Simulation summary

La4Zr3O12 (R-3) by DFT (PBE) => m_e* 1.71 m0
NbVO5 (Cm) by DFT (PBEsol) => m_e* 1.28 m0